crystal & symmetry & theory & remark & ΔH_mix relative to GeSi5N8 (Pm) and GeSi5P8 (Pm) [meV atom⁻¹] \\
\hline
GeSi5P2N6 & No. 6 & PET-OMat-S (machine-learned potential) & doubtful: the cell and its end members may not have kept one structure & 125.7 \\